the RPA on the rivals' mixture (on r2SCAN's orbitals) run on ZnC2O4 [P2_1/c, no. 14] finished: energy relative to the competing phase assemblage in the random-phase approximation = 81 meV/atom
the RPA on the rivals' mixture (on r2SCAN's orbitals) run on TiCuAg2 [P4/nmm, no. 129] finished: energy relative to the competing phase assemblage in the random-phase approximation = 23 meV/atom
the RPA on the rivals' mixture (on r2SCAN's orbitals) run on LiAlSnSiN4 [I-4, no. 82] finished: energy relative to the competing phase assemblage in the random-phase approximation = 22 meV/atom